| Formula | Case | Method | Remark | Result |
|---|---|---|---|---|
| ferroelectric orthorhombic HfO₂ | Y atom occupying a Hf lattice site paired with a F atom occupying an O lattice site (Y_Hf–F_O), charge +1, spin 1/2, on the O site with 3 Hf at a mean 2.10 Å, about C1 symmetry, nucleus: Y with 6 O at 2.19 to 2.36 Å and 1 F at 2.20 Å, part of the defect, 2.36 Å from the atom with the most spin | HSE06 hybrid DFT | the electron may be partly the host's own | spin density integrated over the atom's Voronoi cell -0.002 electrons; s contribution to the site's PAW-sphere spin magnetisation -0.001 electrons; integrated d spin density inside the atomic PAW sphere -0.004 electrons |
| 4H-SiC | C interstitial paired with a Si-on-C antisite defect (Cᵢ–Si_C), 4H polytype, charge +1, spin 1/2, on the quasi-cubic site of C, about Cs symmetry, nucleus: Si with 1 C at 1.90 Å and 4 Si at 2.18 to 2.33 Å, part of the defect, 1.9 Å from the atom with the most spin | HSE06 hybrid DFT | this charge is never the stable one | spin density integrated over the atom's Voronoi cell 0.028 electrons; s contribution to the site's PAW-sphere spin magnetisation -0.003 electrons; p-orbital spin population in the atom's PAW sphere -0.003 electrons; integrated d spin density inside the atomic PAW sphere 0.014 electrons |